First-principles data

Ra2CuPoO6 in Fm-3m, neutral Po-on-Cu antisite, 40-atom cell by mBEEF -> average DOS within approximately ±0.4 eV of the Fermi level 0.157 states/eV per atom